Simulation summary

LaMgZnNbN$_{4}$ (P3$_{1}$) was studied in r²SCAN with independent particles and HSE06's gap, at 589 nm, where its refractive-index anisotropy Δn at 589 nm (when below the direct energy gap) equals 0.005 and its n at 589 nm (for ħω < direct E$_{g}$) equals 2.64.
Within r²SCAN with independent particles and HSE06's gap, at 589 nm, Mg$_{2}$AsI$_{3}$Br$_{4}$ (P-3) is found to have a refractive-index anisotropy Δn at 589 nm (when below the direct energy gap) of 0.170 and a n at 589 nm (for ħω < direct E$_{g}$) of 2.04.
MoO$_{2}$Cl$_{2}$ (Cc) was studied in r²SCAN with independent particles and HSE06's gap, at 589 nm, where its refractive-index anisotropy Δn at 589 nm (when below the direct energy gap) equals 0.371 and its n at 589 nm (for ħω < direct E$_{g}$) equals 2.26.
Within r²SCAN with independent particles and HSE06's gap, at 589 nm, Hg$_{2}$Mo$_{2}$O$_{7}$ (P-1) is found to have a refractive-index anisotropy Δn at 589 nm (when below the direct energy gap) of 0.461 and a n at 589 nm (for ħω < direct E$_{g}$) of 2.53.
cubic BN was studied in r²SCAN with independent particles and HSE06's gap, at 589 nm, where its refractive-index anisotropy Δn at 589 nm (when below the direct energy gap) equals 0.000 and its n at 589 nm (for ħω < direct E$_{g}$) equals 2.06.